LAK on r²SCAN+rVV10 geometries run on 2H-MoS2 (space group P63/mmc) with Fe replacing 4.17% of the Mo atoms (7.7×10²⁰ cm⁻³), bulk, supercell with neutral dopants, fixed undoped r2SCAN+rVV10 lattice, Wyckoff site symmetry mm2, spin-orbit coupling omitted (remark: not checked against measurements; another form is close in energy, and other methods may prefer it) finished: calculated mean energy of the minority-spin Fe d level in the gap (above the valence band edge) = 0.980 eV, calculated bottom of the minority-spin Fe d level in the gap (above the valence band edge) = 0.55 eV, calculated top of the minority-spin Fe d level in the gap (above the valence band edge) = 1.14 eV, filling of the minority-spin Fe d level in the gap = 0.0 %, share on Fe of the minority-spin Fe d level in the gap = 45 %
TASK on r²SCAN+rVV10 geometries run on 2H-MoSe2 (P63/mmc) with Fe on 4.17% of the Mo sites (6.7×10²⁰ cm⁻³), bulk layered crystal, periodic array of neutral dopants, at the undoped r2SCAN+rVV10 lattice, site symmetry mm2, no spin-orbit coupling (remark: not checked against measurements; another form is close in energy, and other methods may prefer it) finished: calculated mean energy of the minority-spin Fe d level in the gap (above the valence band edge) = 1.14 eV, calculated bottom of the minority-spin Fe d level in the gap (above the valence band edge) = 0.80 eV, calculated top of the minority-spin Fe d level in the gap (above the valence band edge) = 1.34 eV, filling of the minority-spin Fe d level in the gap = 0.0 %, share on Fe of the minority-spin Fe d level in the gap = 48 %